First-principles data

Compound & Space group & Theory & Result \\
\hline
ZrTaN3 & Cmcm & r²SCAN & magnetic moment 0.00 μB/atom \\
Ca2PtN2 & I4/mmm, no. 139 & r²SCAN & density 6.27 g/cm3; decomposition energy (negative if stable) -12 meV atom⁻¹; E_coh 4.75 eV atom⁻¹ \\
Ag2BaGaTe4 & I-42m, no. 121 & r²SCAN & magnetic moment 0.00 μB/atom \\
AcCmO3 & Pnma, no. 62 & r²SCAN & atomic volume 17.1 A^3/atom \\